Mo5Cr4 [I4/mmm], neutral Mo vacancy (8-fold site), 27-atom cell | HISS | density of states N(E) averaged over approximately E_F ± 0.4 eV: 0.516 states/eV per atom
tantalum cobalt sulfide Ta9Co2S6 [#189], Fe_{Co} defect, sublattice concentration 1/4 | r2SCAN | unit-cell parameter a: 10.24 Å | c lattice constant: 3.333 Å | avg. dopant–NN distance (6 neighbors): 2.460 Å | relative change in volume per atom: 0.125 %
ordered Mo0.5W0.5Pd2 [#59] | rSCAN | computed E_g: 0.0 eV
Y-Ru-Au compound Y3RuAu2 [#123], Au_{Y}[0] defect (8-fold site), 24-atom cell, μ_i = μ_i(pure element) | PET-OMat-S (machine-learned potential) | formation enthalpy: 1.1 eV
Hf2S4Se2Ti [#164], Cl_{S} defect (next to 3 Ti), Cl doping level: 25% | r²SCAN+D3(BJ) | computed gap between the highest occupied and lowest unoccupied levels: 0.000 eV
V-W-Sn compound VWSn [#139] | PET-OMat-S (machine-learned potential) | volume per atom: 18 A^3/atom
Ca-Pd-Zn compound CaPdZn11 [#2], V_{Zn}[0] defect (site 6 of 7), 26-atom host supercell | PBEsol | density of states N(E) averaged over approximately E_F ± 0.4 eV: 0.336 states/eV per atom
rock-salt CdS [Fm-3m], Ru substituting for Cd, 1 in 27 | r2SCAN (remark: doubtful) | substitution energy: 1.7 eV
Ca-Pd-Al compound Ca2PdAl3 [#194], (10-10) slab, slab thickness = 9.7 Å | HSE03 | density of states N(E) averaged over approximately E_F ± 0.2 eV: 0.423 states/eV per atom
Ti-Ta-W-Al compound TiTaWAl, thin (110)-oriented layer, with a thickness of about 12 Å | LDA | density of states N(E) averaged over approximately E_F ± 0.2 eV: 0.795 states/eV per atom
yttrium platinum silicide Y2PtSi3 [#191], Ge_{Si} defect, sublattice concentration 1/12 | PET-OMat-S (machine-learned potential) | substitution energy: 0.3 eV
wolframite-type InVO4 [P2/c], Fe substituting for In, 1 in 4 | TM | net spin magnetisation per cell: 5 μ_B | maximum site-projected spin moment: 3.932 μ_B
CN3Nb2Ta6 [#10], V_{N}[0] defect (site 1 of 3), 24-atom host supercell | r2SCAN | average displacement of first-nearest-neighbor atoms away from the defect site: -0.009 Å | maximum host-atom displacement Δr_max: 0.024 Å
magnesium lanthanum yttrium oxide MgLa2YO [#123], V_{Mg}[0] defect, 40-atom cell, μ_i = μ_i(pure element) | HSE06 (remark: doubtful: it includes the strain energy of another functional's geometry) | formation enthalpy: 2.2 eV
Ca-Ir-Ag compound Ca6IrAg5 [#65] | PBEsol | incompressibility: 48 GPa
Cs-Na-Bi compound CsNa2Bi [#166], Bi_{Na}[0] defect, 32-atom cell, μ_i = μ_i(pure element) | MACE-MPA-0 (machine-learned potential) | formation enthalpy: 0.7 eV
rhodium gallium sulfide Rh5GaS8 [#22], Se_{S} defect (next to 1 Ga and 3 Rh), sublattice concentration 1/16 | r2SCAN | unit-cell parameter a: 9.456 Å | b: 10.13 Å | c lattice constant: 10.13 Å | avg. dopant–NN distance (4 neighbors): 2.462 Å | relative change in volume per atom: 0.930 %
ordered Na0.5Li0.5YF4 [#63], Li_{i}[0] defect, 24-atom host supercell | HSE06 | maximum site-projected spin moment: 0.082 μ_B
Zr-Co-Cu compound Zr3Co2Cu3 [#189], (10-10) slab, slab thickness = 11.3 Å | HSE06 (remark: doubtful: it includes the strain energy of another functional's geometry) | surface energy σ: 2.2 J/m²
Ni-Fe compound Ni3Fe [#166], (11-20) slab, slab thickness = 4.9 Å | r2SCAN | density of states N(E) averaged over approximately E_F ± 0.2 eV: 0.936 states/eV per atom | spin polarisation of the electronic states near the Fermi level: -67.17 % | maximum site-projected spin moment: 3.249 μ_B
Na3TeH [P63/mmc], Se substituting for Te, 1 in 6 | M05-2X | computed width of the largest electronic gap close to E_F: 5.918 eV | computed gap between the highest occupied and lowest unoccupied levels: 5.918 eV
CdInPSe [#160] | LDA (remark: doubtful: the gap is so narrow that the bands may be inverted) | hole effective mass m_h* harmonically averaged over directions: 0.071 m₀
sodium aluminum nitride NaAl11N12 [#1], middle impurity pair | r2SCAN (remark: doubtful: a label or description may not fit the structure that was computed) | minimum Na–Na separation: 4.423 Å
HfNiGe [Pnma], (100) surface, 6.4 Å film | HSE06 (remark: doubtful: it includes the strain energy of another functional's geometry) | surface energy σ: 2.4 J/m²